Computed values

| Compound | Symmetry | Case | Theory | Remark | Reduction of the lattice thermal conductivity at 300 K [%] | Added thermal resistivity at 300 K [m K/kW] |
|---|---|---|---|---|---|---|
| C | #227 | argon in an interstitial position, uncharged defects, concentration 1×10^20 cm^-3 | r2SCAN + T-matrix and Boltzmann transport | this method missed its lab check | 75 | 1.3 |
| 4H-SiC | - | substitutional calcium impurity at the carbon site, 4H polytype, off-center Ca on the hexagonal C site, charge state +2, free-carrier scattering neglected, defect concentration 1×10²⁰ cm⁻³, directionally averaged | r2SCAN + T-matrix and Boltzmann transport | this method missed its lab check on dopants that give free carriers; the defect's scattering is probably a little low; may not be converged in the phonon mesh; rough, as its electronic state depends on the k-points | 66 | 4.6 |
| wurtzite BeO | - | substitutional gallium impurity at the beryllium site, defects of charge -1 at 1×10²⁰ cm⁻³, no scattering by free electrons or holes, mean over crystal directions | r2SCAN + T-matrix and Boltzmann transport | this method missed its lab check on dopants that give free carriers; the defect's scattering is probably a little low | 69 | 6.4 |
| InAs | - | boron in an interstitial position, q = +1, n_def = 1 × 10²⁰ cm⁻³, no scattering by free carriers | r2SCAN + T-matrix and Boltzmann transport | this method missed its lab check on dopants that give free carriers; the defect's scattering is probably a little low; the host's gap nearly or wholly closes in this functional | 57 | 55 |
| wurtzite ZnO | P63mc | K on Zn's site, charge -1, no free-carrier scattering, 1e20 defects/cm³, averaged over directions | r2SCAN + T-matrix and Boltzmann transport | this method missed its lab check on dopants that give free carriers; the defect's scattering is probably a little low | 37 | 12 |
| beta-Ga2O3 | C2/m | Cr on Ga's site, octahedral Ga site, charge +1, 2 unpaired electrons, no free-carrier scattering, 1e20 defects/cm³, averaged over directions | HSE06 (partly with r2SCAN force constants) + T-matrix and Boltzmann transport | the same calculation in r2SCAN missed its lab check on dopants that give free carriers; the defect's scattering is probably a little low; leaves out scattering by the defect's spin or reorientation; the change in the bonds probably reaches beyond the atoms calculated; probably a little high, from the phonon mesh | 13 | 9.5 |
| ZnInGaO₄ | #160 | substitutional gold impurity at the indium site, ordered structure, neutral defects, concentration 1 × 10²⁰ cm⁻³, directionally averaged | HSE06 (partly with r2SCAN force constants) + T-matrix and Boltzmann transport | the same calculation in r2SCAN missed its lab check; the real, disordered material conducts heat much less well; probably a little high, from the phonon mesh | 14 | 6.8 |
| zinc blende Ge₀.₅Si₀.₅ | #216 | substitutional cobalt impurity at the germanium site, ordered model, charge q = 0, spin moment 1 μ_B per defect, n_def = 1×10²⁰ cm⁻³ | HSE06 (partly with r2SCAN force constants) + T-matrix and Boltzmann transport | the same calculation in r2SCAN missed its lab check; leaves out scattering by the defect's spin or reorientation; rough, as its electronic state depends on the k-points; the real, disordered material conducts heat much less well | 75 | 23 |